Simulation summary

compound & system & theory & remark & result \\
\hline
Sb-doped 4H-SiC (P6₃mc, 3.0×10²¹ cm⁻³, 6.25% of C sites substituted) & periodic neutral impurity centers of 3m symmetry, hexagonal site with a first shell of 4 Si, pristine r2SCAN lattice vectors, non-SOC calculation & DFT (r2SCAN) & not checked against measurements; another form is close in energy, and other methods may prefer it; the valence band edge is ill-defined & energy of the lowest majority-spin VBM-derived level relative to the undoped VBM -0.390 eV; spectral weight, lowest split VBM level (majority spin) 65 %; change in energy with doping of the next-to-lowest level split from the top of the valence band, for majority spin 1.776 eV; spectral weight of the second-lowest VBM-derived level (majority spin) 24 % \\
wurtzite-structure Ga$_{0.75}$Sc$_{0.25}$N with 16.7% of its cation sites occupied by La & zero stress, one Ga$_{28}$Sc$_{12}$La$_{8}$N$_{48}$ special quasirandom structure (SQS) & hybrid DFT (HSE06) & not checked against measurements & lattice constant a 3.420 Å; c lattice parameter 5.326 Å \\
an O vacancy near the interface of HfO2/SiO2 on Si(110) & 3.5 Å into the amorphous HfO2 from interface 2, the first interface of SiO2 with HfO2, at a site bonded to 3 Hf & hybrid DFT (HSE06) & one site in one model; one charge is only metastable; the glass itself may hold the carrier; the defect moves or rebonds away from this site; a nearby site is lower; a lower state of another sort isn't counted; this method missed its lab check & defect level (+1/0) above E$_{V}$ of silicon 1.99 eV; (+1/0) charge transition level below the CBM of Si -0.87 eV; (+1/0) charge transition level above the a-SiO$_{2}$ VBM 5.71 eV; separation between the amorphous SiO$_{2}$ conduction-band edge and the +1/0 trap level, E$_{C}$ − E$_{t}$ 1.77 eV; (+1/0) charge transition level above the a-HfO$_{2}$ VBM 4.74 eV; separation between the amorphous HfO$_{2}$ conduction-band edge and the +1/0 trap level, E$_{C}$ − E$_{t}$ 0.81 eV \\
reaction SiH2Cl2* → SiH2Cl* + Cl* on Si-terminated ZrSi2(021) (axes c < a < b) & - & rev-vdW-DF2 & DFT didn't follow the whole path & TS Si···Cl distance (bond cleavage) 2.07 Å; ν‡ (magnitude of the imaginary frequency, fixed slab) 51 1/cm; net adsorbate charge at the transition state from Bader analysis -0.17 e; ZPE correction to E$_{a}$,fwd -0.03 eV \\
H-passivated AlN(0001), except at the reaction site & reaction C2H5* → C2H5(g) (desorption of a radical) at a surface Al atom, 0.75 ML H coverage, H on an adjacent Al, 1.00 nm² surface cell & r²SCAN+rVV10 & - & length of the Al-C bond before it breaks 1.99 Å \\
bare Si(100), with buckled dimers (p(2×2)) & C atom (bonded to 3 H and S) of intact adsorbed MeSH, coverage 0.85 per nm² & r²SCAN ΔSCF on r²SCAN+rVV10 geometries & not checked against measurements; at best metastable, as a reacted form is lower; less sure, as electrons probably drifted into a level that the hole pulls down & core-level C 1s binding-energy shift (relative to C bonded to 3 H and S in gaseous MeSH) -0.86 eV; final-state (screening) part of the C 1s shift (relative to C bonded to 3 H and S in gaseous MeSH) -2.36 eV \\
gas-phase reaction [V(CF3)4]2 → 2 V(CF3)4 & - & PBE0-D3(BJ) & not checked against measurements; a ground state's spin is unsure & 298 K dissociation enthalpy -12.8 kJ/mol; molar reaction entropy Δ_rS_m at 298 K and 1 bar 218 J/(mol K) \\
bare Rh(111) & N atom (bonded to 2 C, and to Rh of the surface) of intact adsorbed pyridine, coverage 1.01 per nm² & r²SCAN ΔSCF on r²SCAN+rVV10 geometries & its lab check passed, but had no case like this & N 1s binding energy (referenced to the Fermi level, calibrated to one measured line) 397.74 eV \\
cubic TiBr$_{4}$ & - & rev-vdW-DF2 & - & maximum phonon frequency without LO-TO splitting 382 1/cm; zero-point vibrational energy (ZPVE) 0.024 eV per atom; vibrational entropy S$_{vib}$(298 K), per mol f.u. 244.3 J/(mol K) \\
aluminum-doped HfO$_{2}$, monoclinic P21/c polymorph, 6.25% cation-site substitution, 1.56% of O sites vacant as compensation & film constrained in plane to the (111) net of the polar phase, biaxially strained by 0%, own lowest-energy orientation, alloy modeled by one Hf$_{30}$Al$_{2}$O$_{63}$ SQS & DFT-PBEsol & not checked against measurements; the monoclinic phase is strongly distorted & energy referenced to the polar Pca21 film 12.4 meV per formula unit \\
(001)Si/SiO$_{2}$ structure (model no. 3) & Si atom (bonded to 4 Si at 2.35 to 2.57 Å; 2.1 Å from the defect's centre; 7.7 Å into the Si from the interface) at a Si vacancy (charge -2; 8.8 Å into the Si from the interface) in a stack & HSE06 ΔSCF & atoms' shifts narrowly missed their lab check; one small model of the interface; the carrier is trapped on other atoms nearby; the frozen core made Si's shifts 12% too large in test molecules & defect-induced shift in the Si 2p binding energy of the same atom -0.88 eV \\
a-Al$_{2}$O$_{3}$ (7.2 OH/nm²) & reaction C4H4N* + H2 → pyrrole + H* at a full inhibitor layer of pyrrole (bound by pyrrole + OH* → C4H4N* + H2O; 2.7 per nm²), 1.11 nm² slab cell, gas phase at 10 Pa & transition-state theory on r²SCAN+rVV10 & this method missed its lab check on layers' densities and losses; one patch of a glass that a learned potential made; the slab has a lower form & E$_{A}$ (Arrhenius) for volatile product desorption at 250 °C 0.61 eV; log10(A$_{des}$ / s⁻¹) for the gaseous product at 250 °C 16.2; log10 k$_{des}$ (k$_{des}$ in s⁻¹) for the gaseous product at 250 °C 10.3 \\